* tetragonal Li2AlPTe [P4/mmm, No. 123]: PET-OMat-S (machine-learned potential) wavenumber of the lowest-lying optical phonon at the Brillouin zone centre (negative if imaginary) -58.38 cm-1
* orthorhombic TiTaC2 [Pmmn, No. 59], +1.6% uniaxial strain along [100]: r²SCAN wavenumber of the lowest-lying optical phonon at the Brillouin zone centre (negative if imaginary) 117.5 cm-1
* monoclinic Sr2HfSnO6 [C2/m, No. 12]: MACE-MPA-0 (machine-learned potential) wavenumber of the lowest-lying optical phonon at the Brillouin zone centre (negative if imaginary) 74.20 cm-1
* TaNbCo4 [P-6m2]: SevenNet-0 (machine-learned potential) wavenumber of the lowest-lying optical phonon at the Brillouin zone centre (negative if imaginary) 37.33 cm-1
* Sc2GaIn3N6 [Cm]: PET-MAD-S 1.6+D3(BJ) (machine-learned potential) wavenumber of the lowest-lying optical phonon at the Brillouin zone centre (negative if imaginary) 69.05 cm-1
* hexagonal ScGa3C3 [P-6m2, No. 187], on the lattice of ScIn3C3: GGA-PBEsol wavenumber of the lowest-lying optical phonon at the Brillouin zone centre (negative if imaginary) 43.12 cm-1
* trigonal CdZnSSe [P3m1, No. 156], +3.6% uniaxial strain along [0001]: GGA-PBEsol wavenumber of the lowest-lying optical phonon at the Brillouin zone centre (negative if imaginary) 48.95 cm-1
* orthorhombic HfMo3O8 [Immm, No. 71]: SevenNet-l3i5 (machine-learned potential) wavenumber of the lowest-lying optical phonon at the Brillouin zone centre (negative if imaginary) -111.5 cm-1
* trigonal ordered Al0.5In0.5N [P3m1, No. 156]: GGA-PBE wavenumber of the lowest-lying optical phonon at the Brillouin zone centre (negative if imaginary) 144.2 cm-1
* H2CdO2 [P-3m1], -1.5% uniaxial strain along [0001]: r²SCAN+D3(BJ)-ATM wavenumber of the lowest-lying optical phonon at the Brillouin zone centre (negative if imaginary) 249.0 cm-1, mean high-frequency relative permittivity 3.261, static refractive index n(0) averaged over directions 1.806, double refraction (ne − no) -0.160 [measured: unstrained H2CdO2 (P-3m1): refractive index = 1.802 (at 589 nm, in the basal plane)]
* antifluorite Mg2Pb, -3% uniaxial strain along [001]: PW91 wavenumber of the lowest-lying optical phonon at the Brillouin zone centre (negative if imaginary) 168.8 cm-1
* Al4TeSe2S, two-dimensional (2D) nanosheet, +2% uniaxial strain in its plane, at right angles to a shortest lattice vector: GGA-PBEsol wavenumber of the lowest-lying optical phonon at the Brillouin zone centre (negative if imaginary) 55.93 cm-1
* ZrS2, two-dimensional (2D) nanosheet: GGA-PBEsol wavenumber of the lowest-lying optical phonon at the Brillouin zone centre (negative if imaginary) 160.0 cm-1
* orthorhombic NbVN2 [Pmm2, No. 25]: r²SCAN wavenumber of the lowest-lying optical phonon at the Brillouin zone centre (negative if imaginary) 262.0 cm-1
* SrSnS2 [Pmm2]: PW91 wavenumber of the lowest-lying optical phonon at the Brillouin zone centre (negative if imaginary) -76.76 cm-1
* L10 CoNi [P4/mmm], at 5 GPa: r²SCAN wavenumber of the lowest-lying optical phonon at the Brillouin zone centre (negative if imaginary) 200.3 cm-1
* Sn2GeSiO8 [P2/m], -1% biaxial strain in the (001) plane: GGA-PBEsol wavenumber of the lowest-lying optical phonon at the Brillouin zone centre (negative if imaginary) 124.8 cm-1, mean high-frequency relative permittivity 4.285, static refractive index n(0) averaged over directions 2.070
* rhombohedral InBP2 [R3m, No. 160], on the lattice of GaBP2: GGA-PBE wavenumber of the lowest-lying optical phonon at the Brillouin zone centre (negative if imaginary) -28.52 cm-1
* cubic Al3Co [Pm-3m, No. 221]: GGA-PBEsol wavenumber of the lowest-lying optical phonon at the Brillouin zone centre (negative if imaginary) 152.1 cm-1
* monoclinic Ga2GeSiO7 [Cm, No. 8]: GGA-PBEsol wavenumber of the lowest-lying optical phonon at the Brillouin zone centre (negative if imaginary) -47.03 cm-1
* tetragonal Hf2Rh [I4/mcm, No. 140]: PET-MAD-S 1.6 (machine-learned potential) wavenumber of the lowest-lying optical phonon at the Brillouin zone centre (negative if imaginary) 67.45 cm-1
* In3ScO6 [R3]: GGA-PBE wavenumber of the lowest-lying optical phonon at the Brillouin zone centre (negative if imaginary) 125.8 cm-1
* trigonal Sn3SeTe2 [P-3m1, No. 164], +2.4% biaxial strain in the (0001) plane: GGA-PBE wavenumber of the lowest-lying optical phonon at the Brillouin zone centre (negative if imaginary) -52.80 cm-1
* hexagonal Au6BSi2 [P-62m, No. 189]: SevenNet-0 (machine-learned potential) wavenumber of the lowest-lying optical phonon at the Brillouin zone centre (negative if imaginary) -64.66 cm-1
* C11b Hf2Cu: GGA-PBEsol wavenumber of the lowest-lying optical phonon at the Brillouin zone centre (negative if imaginary) 126.0 cm-1
* hexagonal LiZn7 [P-6m2, No. 187]: MACE-MPA-0 (machine-learned potential) wavenumber of the lowest-lying optical phonon at the Brillouin zone centre (negative if imaginary) 31.93 cm-1
* tetragonal KMgAs [P4/nmm, No. 129], -3% biaxial strain in the (100) plane: PET-OMAD-S (machine-learned potential) wavenumber of the lowest-lying optical phonon at the Brillouin zone centre (negative if imaginary) 103.3 cm-1
* orthorhombic ordered Nb0.25Ta0.75Si [Pmmm, No. 47]: PET-OMat-S (machine-learned potential) wavenumber of the lowest-lying optical phonon at the Brillouin zone centre (negative if imaginary) -95.89 cm-1
* rhombohedral LiAlSn2O6 [R3, No. 146]: GGA-PBEsol wavenumber of the lowest-lying optical phonon at the Brillouin zone centre (negative if imaginary) 151.1 cm-1
* tetragonal Li4AsH [I4_1/a, No. 88]: r²SCAN+D4 wavenumber of the lowest-lying optical phonon at the Brillouin zone centre (negative if imaginary) 90.26 cm-1, mean high-frequency relative permittivity 6.082, static refractive index n(0) averaged over directions 2.466
* NiPt3Ge2Si2 [Pm]: MACE-MPA-0 (machine-learned potential) wavenumber of the lowest-lying optical phonon at the Brillouin zone centre (negative if imaginary) 49.51 cm-1
* delafossite ScCuO2 [R-3m, No. 166]: GGA-PBEsol wavenumber of the lowest-lying optical phonon at the Brillouin zone centre (negative if imaginary) 134.7 cm-1, mean high-frequency relative permittivity 6.066, static refractive index n(0) averaged over directions 2.463